At the r²SCAN+rVV10 level, NiCu$_{2}$ (space group P$\bar{3}$m1, no. 164) shows a calculated band gap of 0.0 eV.